{"formula": "sinoite (Si2ON2)", "xc": "DFT (r2SCAN)", "density [g/cm³]": 2.81, "energy above competing phases [meV/atom]": -27, "cohesive energy [eV/atom]": 6.17, "observed": "density = 2.84 g/cm³ (sinoite, calculated from X-ray cell)"}
{"formula": "Sc2La2O5", "sg": "Imma", "case": "P_i defect", "xc": "DFT (r2SCAN)", "volume that one added P atom takes up [Å³]": 26.8, "change of the cell's net moment with one P atom added [μB]": 1}
{"formula": "Na5BiO5", "sg": "C2/m", "xc": "r2SCAN (on a learned potential's structures, which DFT didn't relax again where its forces were small, with any size correction from that potential's own relaxations)", "migration barrier for O by vacancies along the easiest path [eV]": 0.60}
{"formula": "ZnC4H2O4·2H2O", "sg": "Cc", "case": "(11-2) surface", "xc": "r2SCAN+rVV10", "remark": "perhaps lowered by a distortion", "surface energy [J/m2]": 0.42}